According to PET-OMat-S (machine-learned potential), rhombohedral intermetallic CuCo3 (R-3m) has a lowest zone-centre optic mode frequency (negative when imaginary) of 92.14 cm⁻¹. At the GGA-PBEsol level, InAl2P2As (Imm2) shows a lowest zone-centre optic mode frequency (negative when imaginary) of 70.28 cm⁻¹. According to SevenNet-0 (machine-learned potential), cubic intermetallic Cu3Ga (Pm-3m) (on the lattice of Ni3Ga) has a lowest zone-centre optic mode frequency (negative when imaginary) of 146.8 cm⁻¹. At the EAM (force field) level, cubic intermetallic MoCu2Al (F-43m) shows a lowest zone-centre optic mode frequency (negative when imaginary) of 173.1 cm⁻¹. According to PET-OMAD-S (machine-learned potential), monoclinic In4BP5 (Cm) has a lowest zone-centre optic mode frequency (negative when imaginary) of 53.76 cm⁻¹. At the PET-OMat-S (machine-learned potential) level, a 2D sheet of AlBr3 (aluminum bromide) (on the lattice of IrBr3) shows a lowest zone-centre optic mode frequency (negative when imaginary) of 63.65 cm⁻¹. At the MACE-MPA-0+D3(BJ) (machine-learned potential) level, triclinic SbAsP2 (P1) (+4.5% shear strain between [010] and [100]) shows a lowest zone-centre optic mode frequency (negative when imaginary) of 77.20 cm⁻¹. According to MACE-MPA-0 (machine-learned potential), Heusler SnCo2Ta has a lowest zone-centre optic mode frequency (negative when imaginary) of 117.5 cm⁻¹. According to MACE-MPA-0 (machine-learned potential), cubic Ba4Sb3 (barium antimonide) (I-43d) has a lowest zone-centre optic mode frequency (negative when imaginary) of 17.42 cm⁻¹. At the GGA-PBE level, cubic InBaF3 (indium barium fluoride) (Pm-3m) shows a lowest zone-centre optic mode frequency (negative when imaginary) of -201.8 cm⁻¹. According to PET-OMat-S (machine-learned potential), cubic intermetallic CoV2 (Fm-3m) has a lowest zone-centre optic mode frequency (negative when imaginary) of 205.4 cm⁻¹. According to r²SCAN, orthorhombic Ca2BiTaO6 (calcium bismuth tantalum oxide) (Pmm2) has a lowest zone-centre optic mode frequency (negative when imaginary) of -149.8 cm⁻¹.